Computed values

| Formula | Space group | System | Method | Remark | Result |
|---|---|---|---|---|---|
| K₃S₂O | P3 | +1.6% equibiaxial strain in (0001), other strain components zero | PBE | doubtful | hole mass (harmonic mean over directions) 3.944 m_e |
| Ba₂ZrSnO₆ | Fm3̄m | pressure: 4 GPa | PBEsol | - | mean electron mass 0.46 m_e |
| B2 W₀.₅Mo₀.₅ | Pm3̄m | - | LDA (VWN) | doubtful: the k-mesh, or the interpolation on it, may be too coarse | mean Fermi velocity 6.183 10⁵ m/s |
| ordered SnZr₀.₅Ti₀.₅O₃ | Pmm2 | +1% uniaxial deformation along [001] | PBE | - | energy relative to the unstrained cell 0.134 meV/atom; uniaxial stress, positive in tension 0.224 GPa |